Calculated properties

Q: What does r²SCAN ΔSCF on r²SCAN+rVV10 geometries give for an O atom (in C5H8O2; bonded to C, and to Si of the surface; accepting an H bond from O) of reacted acetylacetone (enol) (turned into C6H11O2 (with CH3 from the slab, on Si)) on α-cristobalite SiO2 (101) with a trimethylsiloxy grafting density of 2.4 nm⁻² and a surface OH density of 2.4 nm⁻² (coverage 0.61 per nm²) (remark: its lab check passed, but had no case like this; one of several forms of this termination; other products may be lower)?
A: The EB(O 1s) (adsorbate-free surface E_vac = 0, calibrated to one experimental line) is 536.60 eV, the ΔBE(O 1s) vs. the substrate peak is -0.66 eV, the ΔBE_initial(O 1s) vs. substrate peak is -0.28 eV and the final-state contribution to the O 1s core-level shift relative to the substrate peak is -0.38 eV.

Task: estimate the r²SCAN ΔSCF on r²SCAN+rVV10 geometries result for a surface O atom (bonded to H and 2 Al, and to In of the adsorbate; donating 2 H bonds to O; 0.1 Å above the adsorbate-free surface's top heavy atom) beside the adsorbed product of the step O-H* + InMe3 → O-InMe2* + CH4 on hydroxylated α-Al2O3(0001), with 15.3 bridging OH per nm² (coverage 0.73 per nm²) (remark: its lab check passed, but had no case like this; the product may have lower forms).
Answer: EB(O 1s) (adsorbate-free surface E_vac = 0, calibrated to one experimental line) 536.04 eV, ΔBE(O 1s) vs. the substrate peak 1.80 eV, ΔBE_initial(O 1s) vs. substrate peak 1.41 eV and final-state contribution to the O 1s core-level shift relative to the substrate peak 0.39 eV

Task: estimate the r²SCAN ΔSCF on r²SCAN+rVV10 geometries result for a surface O atom (bonded to 2 H and Hf; donating an H bond to F; 0.4 Å above the adsorbate-free surface's top heavy atom) beside intact adsorbed WF6 on am-HfO2 with a surface OH concentration of 6.7 per nm² (coverage 0.84 per nm²) (remark: its lab check passed, but had no case like this; one small patch, and a learned potential made the glass; partly dissociated, with a bond stretched by over 18%; a bond of the surface opens).
Answer: EB(O 1s) (adsorbate-free surface E_vac = 0, calibrated to one experimental line) 538.88 eV, ΔBE(O 1s) vs. the substrate peak 4.53 eV, ΔBE_initial(O 1s) vs. substrate peak 2.37 eV and final-state contribution to the O 1s core-level shift relative to the substrate peak 2.16 eV

Task: estimate the r²SCAN ΔSCF on r²SCAN+rVV10 geometries result for an O atom (in C8H10O2Ru; bonded to C, and to Mo of the surface) of reacted tricarbonyl(2,3-dimethylbutadiene)ruthenium (split into C8H10O2Ru (on Mo) and CO (on Mo)) on uncovered (110) face of molybdenum (coverage 0.89 per nm²) (remark: its lab check passed, but had no case like this; other products may be lower).
Answer: BE(O 1s) relative to the Fermi edge with single-line experimental calibration 530.74 eV

Task: estimate the r²SCAN ΔSCF on r²SCAN+rVV10 geometries result for a surface O atom (bonded to Ir, and to C and Si of the adsorbate; 1.1 Å above the adsorbate-free surface's top heavy atom) beside reacted SiMe3(NMe2) (split into C4H12NSi (on Ir and O) and CH3 (on O)) on p(2×2)-O/Ir(111) (0.25 ML, fcc hollow) (coverage 0.98 per nm²) (remark: its lab check passed, but had no case like this; other products may be lower).
Answer: BE(O 1s) relative to the Fermi edge with single-line experimental calibration 532.42 eV

Task: estimate the RPBE ΔSCF on r²SCAN+rVV10 geometries result for an O atom (bonded to 3 Ru of the surface; one of 2 alike) of reacted RuO4 (split into O2Ru (on Ru) and 2 × O (on Ru)) on (2×2)-O_hcp/Ru(0001) at θ_O = 0.25 (coverage 0.99 per nm²) (remark: its lab check passed, but had no case like this; other products may be lower).
Answer: BE(O 1s) relative to the Fermi edge with single-line experimental calibration 530.10 eV

Task: estimate the r²SCAN ΔSCF on r²SCAN+rVV10 geometries result for a surface O atom (bonded to H, Ga and In; 0.3 Å below the surface's top heavy atom; one of 2 alike) of am-InGaZnO4 with a surface OH concentration of 6.9 per nm² (remark: its lab check passed, but had no case like this; one small patch, and a learned potential made the glass; the surface is metastable, as it has a lower form).
Answer: O 1s binding energy (referenced to the vacuum level, calibrated to one measured line) 537.20 eV, ΔBE(O 1s) vs. the substrate peak 2.65 eV, ΔBE_initial(O 1s) vs. substrate peak 1.29 eV and final-state contribution to the O 1s core-level shift relative to the substrate peak 1.36 eV

Task: estimate the RPBE ΔSCF on r²SCAN+rVV10 geometries result for an O atom (bonded to 3 Co of the surface) of reacted N2O (split into N2 (on Co) and O (on Co)) on bare Co(0001) (coverage 1.19 per nm²) (remark: other products may be lower).
Answer: BE(O 1s) relative to the Fermi edge with single-line experimental calibration 529.49 eV

Task: estimate the r²SCAN ΔSCF on r²SCAN+rVV10 geometries result for an O atom (in C3H6O2; bonded to H and C) of reacted EtCOOH (inserted into a surface Si-Si bond) on Si(100)-(2×1), with one H on each dimer atom (coverage 0.85 per nm²) (remark: other products may be lower).
Answer: EB(O 1s) (adsorbate-free surface E_vac = 0, calibrated to one experimental line) 537.54 eV

Task: estimate the PBEsol ΔSCF on r²SCAN+rVV10 geometries result for a surface O atom (bonded to 3 Ti; 0.1 Å below the surface's top heavy atom; one of 8 alike) of TiN(111), with a full layer of O in the places of the next N, and H on one O in three (remark: its lab check passed, but had no case like this; an idealized termination).
Answer: BE(O 1s) relative to the Fermi edge with single-line experimental calibration 530.24 eV